Calculated properties

When NaCl-type calcium telluride is calculated with LDA, the heat of formation is -1.7 eV per atom. When it is measured, the formation enthalpy is -263.6 kJ/mol (B1, 298.15 K).
When SnGe2Si21 (Cm, no. 8) is calculated with PET-OMat-S (machine-learned potential), the heat of formation is 0.0 eV per atom.
When Ru2CoNi (Pmmm, no. 47) is calculated with MACE-MPA-0 (machine-learned potential), the heat of formation is 0.2 eV per atom.
When YThP4 (Pmn21) is calculated with r2SCAN, the heat of formation is -1.1 eV per atom.